DFT results

At the PBEsol level, NiAu (C2/m) ((100) in-plane biaxial strain of -3%, no out-of-plane cell relaxation) (remark: doubtful) shows an E(ε) − E(0) of 38.90 meV/atom.

At the PBEsol level, Sc4YN5 (I4/mmm) (uniaxial [001] strain of -0.5%) shows an average lateral strain of 0.101 %.